formula & space group & case & functional & remark & result \\
\hline
gaseous MoF5(OH)⁺ & - & doublet, cation of: pentafluoro(hydroxo)molybdenum & ωB97X-D3(BJ) & - & maximum Hirshfeld N$_α$ − N$_β$ on one F atom 0.01; Hirshfeld spin on the coordinated OH group 0.97 \\
monoclinic HfO2 & P21/c & vacancy of O next to interstitial H, charge -2, spin 1/2, on the O site with 4 Hf at a mean 2.20 Å, about C1 symmetry, nucleus: Hf with 7 O at 2.05 to 2.33 Å and 1 H at 2.49 Å, 5.67 Å from the atom with the most spin & r2SCAN on HSE06 geometries & - & net unpaired spin inside the atomic Voronoi polyhedron 0.001 electrons \\
polar orthorhombic (Pca21) Hf0.5Zr0.5O2 with Sn on 18.8% of the cation sites & - & stress-free, one quasi-random Hf13Zr13Sn6O64 cell, uniform polarization reversal through the tetragonal structure & GGA-PBEsol & not checked against measurements & transition-state energy for polarization switching, relative to the initial polar state 48.0 meV per formula unit; relative energy of the reversed state (initial state = 0, dopants not redistributed) 1.8 meV per formula unit; half the switched polarization along c 47.4 μC cm⁻² \\
Nb & Im-3m & free-standing 1.88 nm thick (110) film, 8 atomic layers & PBEsol on rescaled r2SCAN geometries & not checked against measurements & energy per atom relative to the bulk crystal at 0 K 0.273 eV per atom; excess energy per unit nominal surface area at 0 K 2.29 J m-2 \\
pristine molybdenum (110) substrate & - & surface Mo atom (bonded to 10 Mo, and to 2 C of the adsorbate; level with the adsorbate-free surface's top heavy atom) beside intact adsorbed hexafluorobutadiene, adsorption density 0.89 nm⁻² & PBEsol ΔSCF on r2SCAN+rVV10 geometries & its lab check passed, but had no case like this; at best metastable, as a reacted form is lower & E$_B$(Mo 3d5/2) (E$_F$ = 0, calibrated to one experimental line) 227.56 eV; Mo 3d5/2 chemical shift referenced to the substrate's own Mo 3d5/2 line -0.34 eV \\
gas-phase dissociative ionization e⁻ + GeH2(NHMe2) → GeH2⁺ (as loosely held pieces) + HNMe2 + 2 e⁻ & - & - & PBE0-D3(BJ)//ωB97X-D3(BJ) & not checked against measurements & thermodynamic threshold energy at 0 K 10.05 eV \\
dissociation of adsorbed CH$_3$C(CH)CH$_2$ into CH$_3$C(C)CH$_2$* and H* on Al-terminated Al$_3$Ta(110) & - & - & RPBE//rev-vdW-DF2 & not checked against measurements & reaction energy at infinite separation of the adsorbed species 0.63 eV \\
TiC & Fm$\bar{3}$m & interstitial silicon atom & r²SCAN & not checked against measurements & E$_{sol}$(Si) vs. bulk Si 5.20 eV \\
free-standing wurtzite (P6_3mc) AlN(11$\bar{2}$0) slab with 10 cation layers & - & clean film held at +2% biaxial lattice strain & LDA on r2SCAN+rVV10 geometries & not checked against measurements & specific surface energy (mean of both faces, relative to the equally strained crystal) 2.43 J m-2; energy relative to the bulk wurtzite (P63mc) phase without strain 448.6 meV per cation; energy of the equally strained crystal that it was cut from relative to the bulk wurtzite (P63mc) phase without strain 27.2 meV per cation; vacuum-level difference ΔE$_{vac}$ between the two sides (absolute value) 0.00 eV \\
HfZrO4 & Pc & F on O's site next to Si on Hf's site, polar orthorhombic phase, Hf and Zr in alternate (001) planes, charge -1, on the O site with 2 Hf at 2.13 to 2.25 Å and 2 Zr at 2.13 to 2.26 Å, atom: Hf with 6 O at 2.06 to 2.20 Å and 1 F at 2.10 Å, 2.1 Å from the defect & PBEsol ΔSCF on r2SCAN geometries & such values missed their lab check, which had only other elements; the frozen core may make Hf's shifts 10 to 20% too large & Hf 4f XPS chemical shift relative to the defect-free host -0.34 eV \\
S substituting for Ti at the coincidence interface of C54 TiSi2(001) with Si-terminated 3C-SiC(111) & - & one solute atom per 0.59 nm², matched at 3:7 surface cells, rotated by 10.7°, SiC strained by 1.6% and 1%, with a the shortest axis and c the longest & RPBE & the same calculation in r2SCAN missed its lab check; an idealized interface, with no sites tried inside the SiC & free-surface minus interface segregation energy per solute atom (Rice-Wang, negative = embrittling), with the solute on the TiSi$_2$ fracture surface -1.71 eV \\
Si(001)-(2×1)-Cl surface & - & reaction GeH2(g) + Cl* → GeH2Cl* (insertion in a surface bond) at a surface Ge atom next to Si, 2.36 nm² surface cell & transition-state theory on rev-vdW-DF2//r2SCAN+rVV10 & not checked against measurements; a barrierless path may exist & log10 of the rate coefficient in s⁻¹ for crossing the barrier out of the adsorbed state at 800 °C 12.1; log10 of the rate coefficient in s⁻¹ for crossing the barrier out of the adsorbed state at 1000 °C 12.2 \\
zinc blende InP & F$\bar{4}$3m & substitutional germanium on the indium site, charge state +1, free-carrier scattering neglected, defect concentration 1 × 10²⁰ cm⁻³ & HSE06 (partly with r2SCAN force constants) + T-matrix and Boltzmann transport & the same calculation in r2SCAN missed its lab check on dopants that give free carriers; the defect's scattering is probably a little low & LTC at 300 K with the defect modelled solely by changes in interatomic force constants 49.0 W/mK \\
Sn-substituted ZrO$_2$ with the tetragonal P42/nmc structure and an Sn cation fraction of 6.25% & - & stress-free, Zr$_{30}$Sn$_2$O$_{64}$ SQS supercell, one configuration & GGA-PBEsol & not checked against measurements & mean optical dielectric constant 5.56 \\
*CH$_2$OH → *CHOH + *H over Rh(111) & - & - & r2SCAN+rVV10//rev-vdW-DF2 & the same calculation in rev-vdW-DF2 missed its lab check; the slab's lower magnetic state isn't used & barrier height from the adsorbed reactant to the transition state 0.31 eV \\
aqueous [Ru(NH2OH)2(OH)(H2O)3]²⁺ & - & octahedral, doublet, ligand bound by 2 amine N, protonated at O on N ×2; ligand, in any protonation state: hydroxylamine & ωB97M-V/SMD//B3LYP-D4 with no outer waters & - & IAO charge on Ru 1.26 e; average NH$_2$OH ligand charge (IAO) 0.30 e; mean q$_{IAO}$ per H₂O ligand 0.19 e; IAO charge on the hydroxide ligand -0.43 e; max q$_{IAO}$(H) 0.447 e; Ru spin population 0.87 \\
nitrogen incorporated in place of oxygen in the amorphous Ga$_2$O$_3$ network & - & O site, originally CN = 3 with r(O–Ga) = 1.82, 1.91, 1.95 Å & HSE & a learned potential made the glass; not checked against measurements, and a related check on crystals missed; one site in one model & ε(+/−) − E$_v$ 2.28 eV \\
gaseous AlMe2(SMe) & - & - & PBE0-D3(BJ) & - & Al-C internuclear separation (center-ligand) 1.948 Å; Al-S internuclear separation (center-ligand) 2.186 Å; IAO atomic charge at the Al centre 1.01 e; atoms-in-molecules (AIM) charge of the central Al atom 2.27 e \\
amorphous indium gallium zinc oxide with an atomic ratio of In:Ga:Zn = 5:1:3 & - & O atom (bonded to 3 In at 2.08 to 2.14 Å), quenched structure 4, no defects & r²SCAN & such values missed their lab check; a learned potential made the glass; the sign means little, as η is near 1 & C_Q (e²qQ/h) of ¹⁷O -4.98 MHz; asymmetry η$_Q$ of the quadrupole coupling tensor 0.93 \\
amorphous TiO2 with 4.1 OH per nm² & - & tetrakis(dimethylamido)titanium adsorbed, 1.46 nm² cell & r2SCAN+rVV10 & not checked against measurements; one patch of a glass that a learned potential made & adsorption energy for molecular (undissociated) adsorption, negative if favorable -1.97 eV \\
bare Ru(0001) & - & reaction Si(nPr)(OMe)3 → C6H15O3Si* + H* (by C-H scission; Si(nPr)(OMe)3 = trimethoxy(propyl)silane), 1.01 nm² cell & r2SCAN+rVV10 & - & C–H separation at the saddle point for the bond that breaks 1.50 Å; lower limit on the imaginary-mode wavenumber at the TS 925 cm^-1 \\
gas-phase dissociation C3H8 → iPr + H & - & parent molecule: propane & r2SCAN-D4//ωB97X-D3(BJ) & not checked against measurements & bond dissociation energy at 0 K 3.89 eV \\
gas-phase reaction Al(CH3CH(CH2)CH3)Br2 → AlHBr2 + CH3C(CH2)CH3 & - & - & ωB97M-V//PBE0-D3(BJ) in PySCF & this method missed its lab check on main-group barriers; the saddle lies below the separated products & Eyring activation enthalpy at 298 K (single step) 114.3 kJ/mol \\
amorphous SiO2 with 4.1 OH per nm² & - & reaction OH* + tBuCOOH → O2CtBu* + H2O (tBuCOOH = pivalic acid), 1.45 nm² cell, gas at 10 Pa & transition-state theory on r2SCAN+rVV10 & this method missed its lab check on sticking probabilities; one patch of a glass that a learned potential made; the saddle covers only part of the step; the slab has a lower form & Arrhenius E$_a$ of the reaction from the adsorbed state at 250 °C 1.19 eV; log10 of the frequency factor for reaction of the adsorbed molecule in s⁻¹ at 250 °C 12.5; log10 k$_{fwd}$ (k$_{fwd}$ in s⁻¹, adsorbed reactant) at 250 °C 1.0; log10 of the rate constant of the reverse reaction in s⁻¹ at 250 °C 7.7; log10 of the reactive uptake coefficient at 250 °C -5.9 \\
hexagonal La2O3 & P-3m1 & C on La's site, charge +3, spin 1, about C1 symmetry, nucleus: La with 7 O at 2.32 to 2.70 Å, 2.7 Å from the atom with the most spin & HSE & a lower, rearranged state exists; not fully relaxed & net unpaired spin inside the atomic Voronoi polyhedron 0.012 electrons; local s-channel spin population (PAW-sphere projection) 0.001 electrons; integrated p spin density inside the atomic PAW sphere 0.010 electrons; d-orbital spin population in the atom's PAW sphere -0.002 electrons; f-orbital spin population in the atom's PAW sphere 0.002 electrons \\
amorphous In-Ga-Zn oxide (In:Ga:Zn = 1:2:1) & - & Zn atom (neighbours O at 1.89, 1.99 and 2.01 Å; nearest metal Ga at 2.91 Å; 1.77 Å from the defect) at an O vacancy (charge +1; the missing O was bonded to 2 Ga and 1 Zn; nearest metals Zn at 1.8 Å, Ga at 1.9 Å, Ga at 2.3 Å, Ga at 2.9 Å and Ga at 3.6 Å) & LAK on r2SCAN geometries & a learned potential made the glass; this form is never the stable one in HSE06 & l = 0 component of the spin population in the atom's PAW augmentation sphere 0.025 electrons; p component of the local spin magnetization in the PAW sphere 0.039 electrons; d-orbital spin population in the atom's PAW sphere 0.015 electrons \\
amorphous ternary oxide containing indium and gallium in a mole ratio of 1 to 5 & - & O atom (neighbours Ga at 1.83 Å (which has 3 O), Ga at 1.91 Å (5 O), Ga at 1.93 Å (5 O); 2.63 Å from the defect) at an O vacancy (charge +1; the missing O was bonded to 4 Ga; nearest metals Ga at 1.9 Å, Ga at 2.2 Å, Ga at 2.3 Å, Ga at 2.4 Å and Ga at 3.5 Å) & LAK on r2SCAN geometries & a learned potential made the glass; it may ionize in a larger cell; this form is never the stable one in HSE06 & l = 0 component of the spin population in the atom's PAW augmentation sphere 0.008 electrons; p component of the local spin magnetization in the PAW sphere 0.048 electrons \\
Si(100)-(2×1), with one OH and one H on each dimer, and every OH on the same side of the row & - & C atom (in C6H16HfN2; bonded to 3 H and N; one of 2 alike) of the adsorbed product of the step O-H* + O-Hf(NEtMe)3* → (O)2Hf(NEtMe)2* + HNEtMe (earlier: Hf(NEtMe)4 binds at O-H and loses NEtMe as HNEtMe), coverage 0.85 per nm² & PBEsol ΔSCF on r2SCAN+rVV10 geometries & not checked against measurements; the product may have lower forms & ΔBE(C 1s) relative to C bonded to 3 H and 1 N in Hf(NEtMe)4(g) -0.45 eV \\
AlCu$_3$ & Pmmn & anti-site disordering, long-range order parameter S = 0.00, with 1 fully ordered and 0 fully disordered, static lattice, directionally averaged & PBEsol + Kubo-Greenwood & not checked against measurements; over 15% unsure, as the sampled cells differ & residual (zero-temperature) resistivity 23.7 micro-ohm cm \\
wz-GaN with a cation-site In concentration of 33.3% & - & (0001) thin film under +1% biaxial strain, one quasirandom Ga$_{32}$In$_{16}$N$_{48}$ supercell & DFT-LDA & not checked against measurements & ε$_{11}$^S (static, ⊥ c) 11.33; static dielectric constant along c at fixed strain 12.36 \\
gaseous GeMe3(SMe) & - & name: (methanethiolato)trimethylgermane & B2GP-PLYP-D3(BJ)//ωB97X-D3(BJ) & not checked against measurements & ionisation energy (vertical) 8.41 eV; AIE 8.13 eV \\
aqueous [HfCl(OH)(H2O)6]²⁺ & - & dodecahedral, singlet & ωB97M-V/SMD//B3LYP-D4 with no outer waters & - & highest occupied MO energy -10.715 eV; orbital energy of the possibly diffuse LUMO 0.337 eV; solvation free energy (continuum model) -984.1 kJ/mol; dipole moment relative to the centre of mass 15.74 D \\